DFT results

| crystal | space group | case | method | remark | result |
|---|---|---|---|---|---|
| CaBe2Ge2-type Ni2CeAs2 (1 0 0) surface | - | 4.2 Å film | r2SCAN | - | electronic density of states near the Fermi level (within about 0.2 eV) 1.336 states/eV per atom |
| La2AsSe | P4/mmm | (110) surface, 12.1 Å film | optB88-vdW | doubtful | electronic density of states near the Fermi level (within about 0.2 eV) 0.304 states/eV per atom |
| VInO4 | - | thin (001)-oriented layer, about 7 Å thick, with Se for the outermost O | PBEsol | - | electronic density of states near the Fermi level (within about 0.2 eV) 0.395 states/eV per atom; spin polarization P close to the Fermi level 56.88 % |
| RhIrTi2 (0 0 1) surface | Cmcm | 8.5 Å film | PBEsol | - | electronic density of states near the Fermi level (within about 0.2 eV) 0.873 states/eV per atom |
| Mo4Zr | I4/m | - | r²SCAN+rVV10 | - | electronic density of states near the Fermi level (within about 0.2 eV) 0.538 states/eV per atom |
| D0a Pt3Nb | - | - | LDA | - | electronic density of states near the Fermi level (within about 0.2 eV) 0.612 states/eV per atom |
| Ba3Au4Cu2 | C2/m | (010) surface, 6.9 Å film | PBEsol | - | electronic density of states near the Fermi level (within about 0.2 eV) 0.374 states/eV per atom |
| InAgPtSc | F-43m | - | LDA | - | electronic density of states near the Fermi level (within about 0.2 eV) 0.535 states/eV per atom; ⟨vF⟩ 5.639 10⁵ m/s |
| Mn3Ge (3 1 1) surface | Pm-3m | 5.4 Å film | HSE06 | - | electronic density of states near the Fermi level (within about 0.2 eV) 0.314 states/eV per atom; spin polarization P close to the Fermi level 10.48 %; highest spin magnetic moment among all atomic sites 4.028 μ_B |
| Zn5AuNi6 (0 0 1) surface | P2/m | 6.2 Å film | r²SCAN+rVV10 | - | electronic density of states near the Fermi level (within about 0.2 eV) 0.773 states/eV per atom |
| Pd7Pt2 | P-62m | - | mTASK | - | electronic density of states near the Fermi level (within about 0.2 eV) 1.858 states/eV per atom |
| Zn2Sc (10-10) surface | P63/mmc | 13.5 Å film | r2SCAN | - | electronic density of states near the Fermi level (within about 0.2 eV) 0.786 states/eV per atom |
| TaZrCrC3 (0 1 0) surface | Imm2 | 8.9 Å film | rVV10 | - | electronic density of states near the Fermi level (within about 0.2 eV) 0.522 states/eV per atom; spin polarization P close to the Fermi level 48.40 %; highest spin magnetic moment among all atomic sites 2.159 μ_B |
| AuMg2Ba (0 0 1) surface | Cmcm | 16.8 Å film | HSE06 | - | electronic density of states near the Fermi level (within about 0.2 eV) 0.459 states/eV per atom |
| Cu3Au-type Ni3Mn (3 1 1) surface | - | 6.3 Å film | vdW-DF | - | electronic density of states near the Fermi level (within about 0.2 eV) 1.230 states/eV per atom; spin polarization P close to the Fermi level -28.49 %; highest spin magnetic moment among all atomic sites 3.955 μ_B |
| Sc3Zn4Al2 | C2/m | - | HSE06 | - | electronic density of states near the Fermi level (within about 0.2 eV) 0.509 states/eV per atom |
| AlCuNiTi (1 1 0) surface | F-43m | 6.2 Å film | HSE06 | - | electronic density of states near the Fermi level (within about 0.2 eV) 0.423 states/eV per atom |
| TaCu2 | P6/mmm | (11-20) surface, 6.3 Å film | r²SCAN+SOC | - | electronic density of states near the Fermi level (within about 0.2 eV) 0.844 states/eV per atom |
| Sn6CuAu2Ni3 (10-10) surface | P-31m | 12.2 Å film | HSE06 | - | electronic density of states near the Fermi level (within about 0.2 eV) 0.397 states/eV per atom |
| Po | Pm-3m | - | HSE12 | - | electronic density of states near the Fermi level (within about 0.2 eV) 0.467 states/eV per atom; ⟨vF⟩ 20.00 10⁵ m/s |
| Zn3Cu2Au4 (0 1 0) surface | C2/m | 3.8 Å film | r2SCAN | doubtful | electronic density of states near the Fermi level (within about 0.2 eV) 0.346 states/eV per atom |
| Mn5Ge (1 0 0) surface | Cmmm | 7.4 Å film | PBEsol | doubtful | electronic density of states near the Fermi level (within about 0.2 eV) 1.084 states/eV per atom; spin polarization P close to the Fermi level 11.41 %; highest spin magnetic moment among all atomic sites 2.373 μ_B |
| AlCu2Ti (1 1 0) surface | Fm-3m | 6.3 Å film | r²SCAN+D3(BJ) | - | electronic density of states near the Fermi level (within about 0.2 eV) 0.790 states/eV per atom |
| AuMgSr2 (1 1 0) surface | P4/mmm | 8.1 Å film | LDA | doubtful | electronic density of states near the Fermi level (within about 0.2 eV) 0.868 states/eV per atom |
| InRhLa (10-10) surface | P-62m | 6.5 Å film | r2SCAN | - | electronic density of states near the Fermi level (within about 0.2 eV) 0.640 states/eV per atom |
| Zr6C2N | - | thin (101)-oriented layer, about 10 Å thick ({301} on the underlying tetragonal axes), with Si for the outermost C | r2SCAN | - | electronic density of states near the Fermi level (within about 0.2 eV) 0.842 states/eV per atom |
| V7Ge | I4/mmm | - | r²SCAN+SOC | - | electronic density of states near the Fermi level (within about 0.2 eV) 1.282 states/eV per atom |
| Ni4CoFe5 | - | thin (110)-oriented layer, about 8 Å thick ({310} on the underlying tetragonal axes), with Mn for the outermost Fe | PBEsol | - | electronic density of states near the Fermi level (within about 0.2 eV) 0.878 states/eV per atom; spin polarization P close to the Fermi level -47.88 %; highest spin magnetic moment among all atomic sites 3.816 μ_B |
| Mg4ScSe5 | I4/mmm | (100) surface, 7.7 Å film | rev-vdW-DF2 | - | electronic density of states near the Fermi level (within about 0.2 eV) 0.445 states/eV per atom |
| Ni5Ir | Cm | - | vdW-DF | - | electronic density of states near the Fermi level (within about 0.2 eV) 1.684 states/eV per atom; spin polarization P close to the Fermi level -59.50 %; highest spin magnetic moment among all atomic sites 0.732 μ_B |
| NbTa2 (10-10) surface | P-3m1 | 12.0 Å film | WC | - | electronic density of states near the Fermi level (within about 0.2 eV) 1.487 states/eV per atom |
| Al3Co | P63/mmc | - | BEEF-vdW | - | electronic density of states near the Fermi level (within about 0.2 eV) 0.207 states/eV per atom; isotropic shear modulus μ (Hill approximation) 65.49 GPa; modulus of elasticity (Hill average) 167.7 GPa; elastic modulus C11 226.8 GPa; elastic modulus C12 130.5 GPa; elastic modulus C13 37.93 GPa |